DFT results

[MACE-MPA-0 (machine-learned potential)] ordered InTe₀.₅Se₀.₅ (P4/mmm, no. 123): bulk modulus = 40 GPa
[PBE] Al6C3N2 (R-3m), neutral N vacancy, 33-atom cell, from the pure elements: defect formation energy = 4.2 eV